Computed values

crystal	system	theory	charge on the Y atom from Hirshfeld population analysis (HPA) [e]	Hirshfeld charge on the isopropyl group [e]	partial charge per Cl atom (Hirshfeld) [e]
gaseous Y(iPr)Cl2	name: dichloro(isopropyl)yttrium	ωB97X-D3(BJ)	0.74	-0.09	-0.33